First-principles data

CaRu2P2 in I4/mmm, r2SCAN structure; LAK; product ρλ of resistivity and mean free path (constant mean free path, along a) 21.5 ×10⁻¹⁶ Ω m²; product ρλ of resistivity and mean free path (constant mean free path, along c) 14.7 ×10⁻¹⁶ Ω m²; product ρλ of resistivity and mean free path (constant mean free path, from the conductivity's mean over directions) 18.7 ×10⁻¹⁶ Ω m²
A15 Mo₃Sn; HSE06 (remark: not checked against measurements); product ρλ of resistivity and mean free path (constant mean free path) 9.92 ×10⁻¹⁶ Ω m²